[optB88-vdW//r2SCAN+rVV10] W(110) (clean surface), reaction MoF6 → MoF5* + F* at a full inhibitor layer of (dimethylamino)trimethylsilane (bound by SiMe3(NMe2) → SiC5H14N* + ½ H2; 2.0 per nm²), 1.48 nm² cell (remark: not checked against measurements; an unconfirmed saddle; the inhibitors move aside, over an unknown barrier): transition-state level, with the zero of energy at the separated reactants = -3.19 eV, transition-state destabilization by the inhibitor (positive if raised), inhibited minus uninhibited surface at their respective best sites = -0.49 eV
[HSE06-D3(BJ)//r2SCAN+rVV10] aminated monoclinic HfO2(001), with 3.8 bridging NH2 and 3.8 bridging OH per nm², reaction N-H* + RuO4 → N-RuO3(OH)* (with one of the surface's N pulled off it and onto the Ru in the product's settled form), 1.06 nm² cell (remark: r2SCAN+rVV10 missed its lab check on barriers; the slab has a lower form): transition-state level, with the zero of energy at the separated reactants = 0.75 eV